Y3FeGa3Ge2 (P-62m) | DFT-r2SCAN | magnetic moment per atom 0.00 Bohr magnetons per atom
HgTcF6 (C2/m) | r2SCAN+rVV10 | E_hull 0.0 meV atom⁻¹ | atomization energy per atom 3.72 eV atom⁻¹ | ρ 6.31 g/cm^3 | energy of formation including the spin-orbit interaction -2.120 eV atom⁻¹
La6IrAg2 (P21/c) | DFT-r2SCAN | magnetic moment per atom 0.12 Bohr magnetons per atom
URuSn (P-62m) | DFT-r2SCAN | uranium 6d density of states at the Fermi energy per eV per uranium atom 0.20 | uranium 5f density of states at the Fermi energy per eV per uranium atom 1.02 | ruthenium 4d density of states at the Fermi energy per eV per ruthenium atom 0.24 | tin 5s density of states at the Fermi energy per eV per tin atom 0.009 | tin 5p density of states at the Fermi energy per eV per tin atom 0.13